* Mn2NiAuN (P4/mmm): r2SCAN mean Bader basin volume (Mn) 10.0 Å³, mean Bader basin volume (Ni) 10.9 Å³, mean Bader basin volume (Au) 21.7 Å³, mean Bader basin volume (N) 9.3 Å³
* HfRhAu (P4/nmm, tetragonal): r2SCAN mean Bader basin volume (Hf) 12.7 Å³, mean Bader basin volume (Rh) 18.8 Å³, mean Bader basin volume (Au) 20.5 Å³
* Sr3Cr2NbO9 (P-3m1, trigonal): r2SCAN+U mean Bader basin volume (Sr) 15.4 Å³, mean Bader basin volume (Cr) 7.0 Å³, mean Bader basin volume (Nb) 8.6 Å³, mean Bader basin volume (O) 12.2 Å³
* RbTiIBr4 (C2/m): r2SCAN+rVV10 mean Bader basin volume (Rb) 29.9 Å³, mean Bader basin volume (Ti) 10.1 Å³, mean Bader basin volume (I) 51.1 Å³, mean Bader basin volume (Br) 39.3 Å³
* In2GaSn3 (Cmmm): r2SCAN mean Bader basin volume (In) 25.3 Å³, mean Bader basin volume (Ga) 20.3 Å³, mean Bader basin volume (Sn) 27.6 Å³
* MgRh4Si6 (I-42m, tetragonal): r2SCAN mean Bader basin volume (Mg) 6.1 Å³, mean Bader basin volume (Rh) 20.1 Å³, mean Bader basin volume (Si) 14.3 Å³
* CsCaIrCl6 (P312, trigonal): r2SCAN+rVV10 mean Bader basin volume (Cs) 38.6 Å³, mean Bader basin volume (Ca) 13.1 Å³, mean Bader basin volume (Ir) 15.0 Å³, mean Bader basin volume (Cl) 31.4 Å³
* La3Cu2Sn4 (C2/m, monoclinic): r2SCAN mean Bader basin volume (La) 24.4 Å³, mean Bader basin volume (Cu) 18.0 Å³, mean Bader basin volume (Sn) 31.1 Å³
* HfTi4In (Cmmm): r2SCAN mean Bader basin volume (Hf) 21.2 Å³, mean Bader basin volume (Ti) 16.2 Å³, mean Bader basin volume (In) 26.9 Å³
* PdPt6Zn (P4/mmm, tetragonal): r2SCAN mean Bader basin volume (Pd) 13.6 Å³, mean Bader basin volume (Pt) 16.1 Å³, mean Bader basin volume (Zn) 9.6 Å³
* (NH4)2HPO3·H2O (P2_1/c, monoclinic): r2SCAN+rVV10 mean Bader basin volume (N) 17.3 Å³, mean Bader basin volume (H) 3.2 Å³, mean Bader basin volume (P) 3.8 Å³, mean Bader basin volume (O) 19.1 Å³
* Ca5Mg3 (I4/mcm, tetragonal): r2SCAN mean Bader basin volume (Ca) 21.0 Å³, mean Bader basin volume (Mg) 59.5 Å³
* Cr4O7 (P-1, triclinic): r2SCAN+U mean Bader basin volume (Cr) 7.2 Å³, mean Bader basin volume (O) 11.2 Å³
* Ba2AcAg5Se6 (C2/m, monoclinic): r2SCAN+rVV10 mean Bader basin volume (Ag) 21.0 Å³, mean Bader basin volume (Ba) 27.4 Å³, mean Bader basin volume (Ac) 24.8 Å³, mean Bader basin volume (Se) 31.0 Å³
* Ba3TaAs4 (Pnma, orthorhombic): r2SCAN+rVV10 mean Bader basin volume (Ba) 28.7 Å³, mean Bader basin volume (Ta) 18.7 Å³, mean Bader basin volume (As) 36.2 Å³
* Cu8Ge (I4/mmm, tetragonal): r2SCAN mean Bader basin volume (Cu) 11.5 Å³, mean Bader basin volume (Ge) 14.4 Å³